{"compound": "dissociation of adsorbed MoO(OH) into adsorbed Mo(OH) and O on Mo/N-terminated β-Mo2N(001)", "method": "harmonic transition-state theory on r²SCAN+rVV10//rev-vdW-DF2", "remark": "the same calculation in rev-vdW-DF2 missed its lab check on barriers", "200 °C forward rate constant, log10(k/s⁻¹)": -7.1, "300 °C forward rate constant, log10(k/s⁻¹)": -3.4, "400 °C forward rate constant, log10(k/s⁻¹)": -0.8, "log10 of the reverse rate constant in s⁻¹ at 300 °C, per site at unit coverages": 8.4}
{"compound": "elementary step CCHCHCO* + O* → CCCHCO* + OH* on Mo(110)", "method": "harmonic transition-state theory on rev-vdW-DF2", "remark": "this method missed its lab check on barriers", "log10 k_fwd (s⁻¹ per site, unit coverages) at 200 °C": -7.3, "log10 k_fwd (s⁻¹ per site, unit coverages) at 300 °C": -3.7, "log10 k_fwd (s⁻¹ per site, unit coverages) at 400 °C": -1.2, "log10 of the reverse rate constant in s⁻¹ at 300 °C, per site at unit coverages": 5.8}
{"compound": "the reaction Al(N(CH3)2)2Cl* → Al(N(CH3)2)Cl* + N(CH3)2* on Al/Co-terminated CoAl(110)", "method": "harmonic transition-state theory on optB88-vdW//rev-vdW-DF2", "remark": "the same calculation in rev-vdW-DF2 missed its lab check on barriers; the barrier may be far too high, as the path may not begin at the reactant's lowest pose", "200 °C forward rate constant, log10(k/s⁻¹)": 5.1, "300 °C forward rate constant, log10(k/s⁻¹)": 6.3, "400 °C forward rate constant, log10(k/s⁻¹)": 7.2, "log10 of the reverse rate constant in s⁻¹ at 300 °C, per site at unit coverages": 7.0, "log₁₀ of the surface reaction probability per collision from the gas phase at 300 °C": 0.0}
{"compound": "scission of surface-bound Rh(CO)2 into surface-bound Rh(CO) and CO on Rh(111)", "method": "harmonic transition-state theory on rev-vdW-DF2", "remark": "this method missed its lab check on barriers", "200 °C forward rate constant, log10(k/s⁻¹)": 10.0, "300 °C forward rate constant, log10(k/s⁻¹)": 10.6, "400 °C forward rate constant, log10(k/s⁻¹)": 11.0, "log10 of the reverse rate constant in s⁻¹ at 300 °C, per site at unit coverages": 11.4}
{"compound": "the reaction cyclo[CCHCHCHCH]* → cyclo[CCCHCHCH]* + H* on Si-terminated C49-TiSi2(021) (axes a < c < b)", "method": "harmonic transition-state theory on r²SCAN+rVV10//rev-vdW-DF2", "remark": "the same calculation in rev-vdW-DF2 missed its lab check on barriers", "200 °C forward rate constant, log10(k/s⁻¹)": 11.0, "300 °C forward rate constant, log10(k/s⁻¹)": 11.4, "400 °C forward rate constant, log10(k/s⁻¹)": 11.7, "log10 of the reverse rate constant in s⁻¹ at 300 °C, per site at unit coverages": 7.3}
{"compound": "O2* → 2 O* on CH2CHCH2-precovered Ir(111) (2.9 CH2CHCH2/nm²)", "system": "surface cell area 1.03 nm²", "method": "harmonic transition-state theory on optB88-vdW//rev-vdW-DF2", "remark": "the same calculation in rev-vdW-DF2 missed its lab check on clean surfaces' barriers", "200 °C forward rate constant, log10(k/s⁻¹)": 12.5, "300 °C forward rate constant, log10(k/s⁻¹)": 12.6, "400 °C forward rate constant, log10(k/s⁻¹)": 12.7, "log10 of the reverse rate constant in s⁻¹ at 300 °C, per site at unit coverages": -7.5}
{"compound": "dissociation of adsorbed SiFI2 into SiFI* and I* on Si-terminated CoSi2(111)", "method": "harmonic transition-state theory on optB88-vdW//rev-vdW-DF2", "remark": "the same calculation in rev-vdW-DF2 missed its lab check on barriers", "200 °C forward rate constant, log10(k/s⁻¹)": 11.7, "300 °C forward rate constant, log10(k/s⁻¹)": 11.8, "400 °C forward rate constant, log10(k/s⁻¹)": 11.9, "log10 of the reverse rate constant in s⁻¹ at 300 °C, per site at unit coverages": 9.1}
{"compound": "reaction Ni(dmap)2* → Ni(CH3N(CH2)CH2CH(CH3)O)(dmap)* + H* on Ni-terminated δ-Ni2Si(100) (axes b < a < c)", "system": "dmap: 1-dimethylamino-2-propoxide", "method": "harmonic transition-state theory on rev-vdW-DF2", "remark": "this method missed its lab check on barriers", "200 °C forward rate constant, log10(k/s⁻¹)": 2.4, "300 °C forward rate constant, log10(k/s⁻¹)": 4.2, "400 °C forward rate constant, log10(k/s⁻¹)": 5.5, "log10 of the reverse rate constant in s⁻¹ at 300 °C, per site at unit coverages": -1.3, "log₁₀ of the surface reaction probability per collision from the gas phase at 300 °C": 0.0}
{"compound": "reaction AlH3(N(CH3)3)* → AlH2(N(CH3)3)* + H* on Al/Ni-terminated NiAl(110) precovered with 6.4 Cl per nm²", "system": "surface cell area 0.94 nm²", "method": "harmonic transition-state theory on optB88-vdW//rev-vdW-DF2", "remark": "the same calculation in rev-vdW-DF2 missed its lab check on clean surfaces' barriers; the layer rearranges into a higher form than its reference, and a lower one may exist; the search may have missed a lower arrangement of the layer; may be too fast, as any rise to the separated fragments isn't counted", "200 °C forward rate constant, log10(k/s⁻¹)": 10.5, "300 °C forward rate constant, log10(k/s⁻¹)": 11.0, "400 °C forward rate constant, log10(k/s⁻¹)": 11.4, "log10 of the reactive sticking coefficient at 300 °C, neglecting site blocking by the layer": 0.0}
{"compound": "surface dissociation step CH3CH(CH3)NCCH2* + * → CH3C(CH3)NCCH2* + H* on Ni/Si-terminated NiSi(111)", "method": "harmonic transition-state theory on RPBE//rev-vdW-DF2", "200 °C forward rate constant, log10(k/s⁻¹)": 3.4, "300 °C forward rate constant, log10(k/s⁻¹)": 5.1, "400 °C forward rate constant, log10(k/s⁻¹)": 6.4, "log10 of the reverse rate constant in s⁻¹ at 300 °C, per site at unit coverages": 7.4, "log₁₀ of the surface reaction probability per collision from the gas phase at 300 °C": -3.8}
{"compound": "the reaction cyclo[C(CHCH3)CHCHCHCHCH]* → cyclo[C(CHCH2)CHCHCHCHCH]* + H* on Ru(10-11)", "method": "harmonic transition-state theory on rev-vdW-DF2", "remark": "this method missed its lab check on barriers", "200 °C forward rate constant, log10(k/s⁻¹)": 10.5, "300 °C forward rate constant, log10(k/s⁻¹)": 10.9, "400 °C forward rate constant, log10(k/s⁻¹)": 11.2, "log10 of the reverse rate constant in s⁻¹ at 300 °C, per site at unit coverages": 5.5}
{"compound": "reaction CuCl* + Al* → AlCl* + Cu* on Al-terminated θ-CuAl2(001)", "method": "harmonic transition-state theory on RPBE//rev-vdW-DF2", "remark": "the saddle is only one stage's, and another may be higher; DFT didn't follow the whole path", "log10 k_fwd (s⁻¹ per site, unit coverages) at 200 °C": 7.2, "log10 k_fwd (s⁻¹ per site, unit coverages) at 300 °C": 8.2, "log10 k_fwd (s⁻¹ per site, unit coverages) at 400 °C": 8.9}
{"compound": "F loss from SiClF* to give SiCl* and F* on the Si-terminated (10-11) facet of hexagonal-phase MoSi2", "method": "harmonic transition-state theory on rev-vdW-DF2", "remark": "this method missed its lab check on barriers", "200 °C forward rate constant, log10(k/s⁻¹)": 8.9, "300 °C forward rate constant, log10(k/s⁻¹)": 9.5, "400 °C forward rate constant, log10(k/s⁻¹)": 9.9, "log10 of the reverse rate constant in s⁻¹ at 300 °C, per site at unit coverages": 9.0}
{"compound": "the reaction Al(acac)* → Al* + acac* on Ni(111)", "system": "acac: acetylacetonate", "method": "harmonic transition-state theory on rev-vdW-DF2", "remark": "this method missed its lab check on barriers", "200 °C forward rate constant, log10(k/s⁻¹)": -5.8, "300 °C forward rate constant, log10(k/s⁻¹)": -2.8, "400 °C forward rate constant, log10(k/s⁻¹)": -0.7, "log10 of the reverse rate constant in s⁻¹ at 300 °C, per site at unit coverages": 11.1}
{"compound": "fragmentation Ta(NH2)(HF)F2(a) → Ta(NH2)F2(a) + HF(a) on (10-11)-oriented ε-TaN with nitrogen termination", "method": "harmonic transition-state theory on RPBE//rev-vdW-DF2", "remark": "a reactant or product has no intact minimum", "200 °C forward rate constant, log10(k/s⁻¹)": 13.0, "300 °C forward rate constant, log10(k/s⁻¹)": 13.1, "400 °C forward rate constant, log10(k/s⁻¹)": 13.1}
{"compound": "the reaction Ru(chd)(CO)2* → Ru(CO)2* + chd* on Al-terminated RuAl(100)", "system": "chd: 1,3-cyclohexadiene", "method": "harmonic transition-state theory on rev-vdW-DF2", "remark": "this method missed its lab check on barriers; no saddle was found on the path", "200 °C forward rate constant, log10(k/s⁻¹)": 6.3, "300 °C forward rate constant, log10(k/s⁻¹)": 7.7, "400 °C forward rate constant, log10(k/s⁻¹)": 8.7, "log10 of the reverse rate constant in s⁻¹ at 300 °C, per site at unit coverages": 4.6}
{"compound": "the reaction Ti(NH2)CpCl* → Ti(NH2)(Cp)* + Cl* on N/Ti-terminated TiN(100)", "method": "harmonic transition-state theory on optB88-vdW//rev-vdW-DF2", "remark": "the same calculation in rev-vdW-DF2 missed its lab check on barriers", "200 °C forward rate constant, log10(k/s⁻¹)": 4.7, "300 °C forward rate constant, log10(k/s⁻¹)": 6.1, "400 °C forward rate constant, log10(k/s⁻¹)": 7.2, "log10 of the reverse rate constant in s⁻¹ at 300 °C, per site at unit coverages": 11.5}
{"compound": "decomposition Al(CH3)2Cl2* → Al(CH3)2Cl* + Cl* over Al-terminated γ-TiAl(110)", "method": "harmonic transition-state theory on optB88-vdW//rev-vdW-DF2", "remark": "the same calculation in rev-vdW-DF2 missed its lab check on barriers; no saddle was found on the path", "200 °C forward rate constant, log10(k/s⁻¹)": 4.7, "300 °C forward rate constant, log10(k/s⁻¹)": 5.9, "400 °C forward rate constant, log10(k/s⁻¹)": 6.8, "log10 of the reverse rate constant in s⁻¹ at 300 °C, per site at unit coverages": 7.4}
{"compound": "the reaction C2H5* → CH3* + CH2* on Sc/Si-terminated ScSi(010) (axes c < a < b)", "method": "harmonic transition-state theory on optB88-vdW//rev-vdW-DF2", "remark": "the same calculation in rev-vdW-DF2 missed its lab check on barriers", "200 °C forward rate constant, log10(k/s⁻¹)": -6.8, "300 °C forward rate constant, log10(k/s⁻¹)": -3.2, "400 °C forward rate constant, log10(k/s⁻¹)": -0.6}
{"compound": "elementary step CH2CO* + O* → CHCO* + OH* on Co(0001)", "method": "harmonic transition-state theory on rev-vdW-DF2", "remark": "this method missed its lab check on barriers", "log10 k_fwd (s⁻¹ per site, unit coverages) at 200 °C": 3.5, "log10 k_fwd (s⁻¹ per site, unit coverages) at 300 °C": 5.3, "log10 k_fwd (s⁻¹ per site, unit coverages) at 400 °C": 6.5, "log10 of the reverse rate constant in s⁻¹ at 300 °C, per site at unit coverages": 2.9}
{"compound": "dissociation of adsorbed CH2NH into CH2N* and H* on Si-terminated Mo3Si(110)", "method": "harmonic transition-state theory on RPBE//rev-vdW-DF2", "200 °C forward rate constant, log10(k/s⁻¹)": -0.4, "300 °C forward rate constant, log10(k/s⁻¹)": 2.0, "400 °C forward rate constant, log10(k/s⁻¹)": 3.7, "log10 of the reverse rate constant in s⁻¹ at 300 °C, per site at unit coverages": 3.8, "log₁₀ of the surface reaction probability per collision from the gas phase at 300 °C": -8.3}
{"compound": "surface dissociation step SiClI3* + * → SiI3* + Cl* on Co/Si-terminated CoSi(100)", "method": "harmonic transition-state theory on RPBE//rev-vdW-DF2", "remark": "an adsorbate has partly split", "200 °C forward rate constant, log10(k/s⁻¹)": 2.0, "300 °C forward rate constant, log10(k/s⁻¹)": 3.9, "400 °C forward rate constant, log10(k/s⁻¹)": 5.2}
{"compound": "elementary step SiCl* + H* → HCl* + Si* on Mo5Si3(110) with Si termination", "method": "harmonic transition-state theory on optB88-vdW//rev-vdW-DF2", "remark": "the same calculation in rev-vdW-DF2 missed its lab check on barriers", "log10 k_fwd (s⁻¹ per site, unit coverages) at 200 °C": -7.3, "log10 k_fwd (s⁻¹ per site, unit coverages) at 300 °C": -3.6, "log10 k_fwd (s⁻¹ per site, unit coverages) at 400 °C": -1.1, "log10 of the reverse rate constant in s⁻¹ at 300 °C, per site at unit coverages": 10.8}
{"compound": "the reaction Al(C2H5)2Br* → Al(C2H5)2* + Br* on Al/Sc-terminated Al3Sc(111)", "method": "harmonic transition-state theory on rev-vdW-DF2", "remark": "this method missed its lab check on barriers; an earlier saddle may be higher; no saddle was found on the path", "200 °C forward rate constant, log10(k/s⁻¹)": 13.0, "300 °C forward rate constant, log10(k/s⁻¹)": 13.1, "400 °C forward rate constant, log10(k/s⁻¹)": 13.1, "log10 of the reverse rate constant in s⁻¹ at 300 °C, per site at unit coverages": 11.8, "log₁₀ of the surface reaction probability per collision from the gas phase at 300 °C": 0.0}